r2SCAN+rVV10 run on chlorinated (0001) surface of α-Al₂O₃ bearing 5.1 terminal chlorine atoms and 5.1 bridging OH groups per square nanometer, etch step *AlCl + HF(g) → *AlCl-F + H (on 1 O) (HF splitting its H-F bond), 1.37 nm² cell (remark: the saddle may be that of another motion; charges from the smooth valence density) finished: combined Bader charge at the saddle point of the atoms originally in the gas phase = -0.05 e